1. cubic PbCa3O4 (Pm-3m, #221): WC orientationally averaged effective hole mass (harmonic average) 0.100 m_0, modulus of rigidity (Hill average) 62.82 GPa, modulus of elasticity (Hill average) 158.5 GPa, c11 207.1 GPa, c12 62.42 GPa
2. trigonal ordered Zn0.5Hg0.5S0.5Se0.5 (P3m1, #156): GGA-PBEsol (remark: doubtful: the gap is so narrow that the bands may be inverted) orientationally averaged effective hole mass (harmonic average) 0.081 m_0
3. trigonal KIrS2 (P-3m1, #164): TM orientationally averaged effective hole mass (harmonic average) 0.964 m_0
4. trigonal CsRbPtC2 (P3m1, #156): r²SCAN+rVV10 (remark: doubtful) orientationally averaged effective hole mass (harmonic average) 0.362 m_0
5. orthorhombic BaCaZnBi2 (Cmc21, #36): r2SCAN meta-GGA orientationally averaged effective hole mass (harmonic average) 0.193 m_0
6. cubic LiBC4N4 (P-43m, #215): SCAN+rVV10 (remark: doubtful) orientationally averaged effective hole mass (harmonic average) 3.138 m_0
7. rhombohedral Bi2Se3 (R-3, #148): GGA-PBEsol (remark: doubtful) orientationally averaged effective hole mass (harmonic average) 0.198 m_0; vs measured: Bi2Se3 (R-3m): hole mass 0.125 m_e
8. alpha-CF4 (C2/c), at 2 GPa: PBEsol+D3(BJ) (remark: doubtful) orientationally averaged effective hole mass (harmonic average) 6.223 m_0
9. monoclinic MgMn2Cl6 (C2/m, #12): rVV10 (remark: not the ground state; doubtful) orientationally averaged effective hole mass (harmonic average) 2.851 m_0
10. CO2-III, at 6 GPa: rev-vdW-DF2 orientationally averaged effective hole mass (harmonic average) 2.072 m_0
11. In2Zn2O5 (P-3m1), on the lattice of Sc2Zn2O5: r²SCAN+rVV10 orientationally averaged effective hole mass (harmonic average) 1.614 m_0
12. cubic MgHfPb2O6 (F-43m, #216): r2SCAN meta-GGA (remark: doubtful) orientationally averaged effective hole mass (harmonic average) 1.635 m_0
13. CH4N2Se (P4/nmm), at 2 GPa: SOGGA11 orientationally averaged effective hole mass (harmonic average) 2.177 m_0
14. rocksaline MgWN2: DFT-LDA orientationally averaged effective hole mass (harmonic average) 0.366 m_0
15. tetragonal ordered BeSn0.5Ge0.5Sb2 (I-4, #82): r2SCAN meta-GGA (remark: doubtful: the gap is so narrow that the bands may be inverted) orientationally averaged effective hole mass (harmonic average) 0.134 m_0
16. monoclinic C8H8N2Se2 (C2/c, #15), at 3 GPa: TASK (remark: doubtful) orientationally averaged effective hole mass (harmonic average) 2.498 m_0